{"formula": "Ru4Nb3Sc", "sg": "No. 166", "xc": "r²SCAN", "ρ_calc [g/cm3]": 9.54, "atomization energy per atom [eV per atom]": 6.47, "N(E_F) [per eV per atom]": 0.81}